{"compound": "monoclinic cadmium mercury zinc sulfide CdHgZnS₃", "space_group": "Cm", "method": "DFT (r2SCAN)", "S-site bond length averaged over the 4 nearest neighbours [Å]": 2.483}
{"compound": "monoclinic beryllium cadmium zinc sulfide BeCdZn₂S₄", "space_group": "Cm", "method": "DFT (r2SCAN)", "S-site bond length averaged over the 4 nearest neighbours [Å]": 2.338}
{"compound": "Ca2MgS3", "space_group": "Cc", "method": "DFT (r2SCAN)", "S-site bond length averaged over the 4 nearest neighbours [Å]": 2.635}
{"compound": "monoclinic magnesium zinc cadmium sulfide MgZn₅CdS₇", "space_group": "Cm", "method": "hybrid DFT (HSE06)", "S-site bond length averaged over the 4 nearest neighbours [Å]": 2.393}